When the etch step (*Si)3Si(NH2) + HF(g) → (*Si)2SiF(NH2) + *SiH (HF breaking the Si-Si back bond) on Si(111), with one H on each top Si atom (1.15 nm² cell) is calculated with r²SCAN+rVV10 (remark: not checked against measurements), the adsorption energy before reaction (negative if bound) is -0.54 eV and the reaction energy (from the separated reactants to the product) is -0.42 eV.